Simulation summary

According to PBE0, rock-salt LiI (remark: of the electrons alone, at long wavelengths) has a refractive index n of 1.96 and a linear birefringence of 0.000. As measured, it has a refractive index of 1.96 (NaCl type, single crystal, at 470 nm).
According to r2SCAN with independent particles and r2SCAN's gap, at long wavelengths, fluorite-type PbF2 (structure relaxed at the r²SCAN level) has a refractive index n of 1.86 and a linear birefringence of 0.000. When it is measured, the refractive index is 1.8155 (β, at 404.656 nm, 291.65 K).
At the HSEsol level, rutile MgF2 (remark: of the electrons alone, at long wavelengths) shows a refractive index n of 1.39 and a linear birefringence of 0.0121. When MgF2 (P42/mnm) is measured, the refractive index is 1.38 (at 500 nm) and the size of the birefringence is 0.012 (single crystal, at 589.3 nm).
According to DFT-LDA, rhombohedral KIO3 in R3m (remark: of the electrons alone, at long wavelengths) has a refractive index n of 2.17 and a linear birefringence of 0.195. In experiments on KIO3 (monoclinic), the refractive index is 1.832 (single crystal, at 589 nm, greatest principal value).